SiH₃CH₃(ads) → CH₃(ads) + SiH₃(ads) on iPr-dad-precovered Ni/Si-terminated NiSi(111) (0.6 iPr-dad per nm²), 1.54 nm² cell, iPr-dad: 1,4-diisopropyl-1,4-diazabutadiene | r²SCAN+rVV10//rev-vdW-DF2 (remark: the same calculation in rev-vdW-DF2 missed its lab check on clean surfaces' barriers; an adsorbed state may be short-lived; a lower path, on which other bonds change too, may exist) | reaction barrier measured from the adsorbed reactant 1.73 eV
single Mo adatom on Ru(1 ML, pseudomorphic)/W(110) | PBEsol (remark: the clean slab's structure differs between functionals; the added element's arrangement is assumed) | minimum adatom–Ru distance at the TS of the lowest-barrier hop 2.35 Å | h_TS of the easiest hop (zero at the clean surface's outermost atom) 1.07 Å | net Bader charge at the saddle point of the lowest-energy hopping path 0.42 e | magnitude of the adatom's Hirshfeld magnetic moment (spin only) at the easiest hop's transition state 0.00 Bohr magnetons
hydroxylated α-cristobalite SiO₂(101) (single silanols, 4.9 OH/nm²), reaction O-H* + SiHMe(OEt)2 → O-SiHMe(OEt)* + EtOH (first ligand exchange), lateral cell size 1.63 nm² | r²SCAN+rVV10 (remark: not checked against measurements) | energy of adsorption of the unreacted species (exothermic taken as negative) -1.09 eV | energy of reaction ΔE_r (reactants and products both separated) -0.60 eV | energy of the separated products relative to the separated reactants for the best site identified -0.67 eV | energy of the adsorbed products relative to the separated reactants, prior to desorption -1.05 eV | energy cost of releasing the product molecule from the surface into the gas phase 0.45 eV
Ir (Fm3̄m, No. 225), Ru randomly substituted for Ir, 12.0 defects per 100 lattice sites, static lattice, directionally averaged | LDA + Kubo-Greenwood on PBEsol geometries (remark: spin-orbit coupling, which is left out, would probably raise it) | ρ_res 1.7 uOhm cm | ρ_res/c (c = defect concentration) 0.14 μΩ cm per % of sites
4H-SiC, nitrogen-nitrogen pair (N_C–Nᵢ), at the h site of C, total magnetic moment 1 μ_B for q = +1 and 0 μ_B for q = 0, metastable configuration for q = +1 | HSE06 | (+1/0) charge transition level above the VBM 0.26 eV | (+1/0) charge transition level below the CBM 2.88 eV
aqueous cleavage of the Ge-O bond of Ge(GeH3)3-OH (a cluster model of germanium) by water, 3 additional explicit water molecules, pure water, associative mechanism | ωB97M-V/SMD//B3LYP-D4 (remark: this method missed its lab check) | gas-phase electronic energy term in the Gibbs free energy barrier ΔG‡ at 25 °C 77.1 kJ mol⁻¹ | continuum solvation correction ΔΔG_solv to the free-energy barrier at 25 °C -17.8 kJ mol⁻¹ | contribution of the zero-point energy change to the free energy of activation at 25 °C 1.0 kJ mol⁻¹ | thermal enthalpy component of the free energy barrier at 25 °C -0.6 kJ mol⁻¹ | −TΔS contribution to ΔG‡ at 25 °C 47.0 kJ mol⁻¹
β-Ga2O3 (C2/m), C on O's site next to a vacancy of O, on the O site with 3 Ga neighbours at a mean 1.91 Å and the O site with 4 Ga neighbours at a mean 2.01 Å, net spin 1 μB at charge +1 and 0 μB at charge 0, in a metastable form at charge 0 | HSE06 (remark: one charge is never the lowest (negative U); such energies were too low in their lab check) | vertical photoionisation energy for electron release from charge state 0 1.99 eV
amorphous InGaZnO₄ surface with 6.9 OH groups per nm², gain peak (mostly the O-H stretch of OH bonded to two Zn) in the infrared difference spectrum (after less before, reacting groups only, field normal to the surface, 20 cm-1 line width) of the step O-H* + O-SiH3* → (O)2SiH2* + H2 (earlier: SiH3(NiPr2) binds at O-H and loses NiPr2 as HNiPr2), A_cell = 1.2 nm² | r²SCAN+rVV10 (remark: such values missed their lab check in r2SCAN+rVV10; one small patch, and a learned potential made the glass; the product may have lower forms) | harm. freq. 3769 cm-1